Simulation summary

Within r²SCAN, C54 TiSi₂ with P substituted on Si sites at the (131) twin boundary (Si site, 3.2 Å from GB plane, Γ = 1/(0.73 nm²), axes a < b < c) (remark: not checked against measurements) is found to have a solute segregation energy, referenced to a substitutional site in bulk TiSi₂ (negative values favour segregation) of 0.12 eV.